DFT results

Task: estimate the PBEsol+U result for ordered Hf₀.₂₅Zr₀.₂₅Ti₀.₅O₂ (space group C222) ((001) biaxial strain, ε = -0.75%).
Answer: cell volume per atom 13 Å³ per atom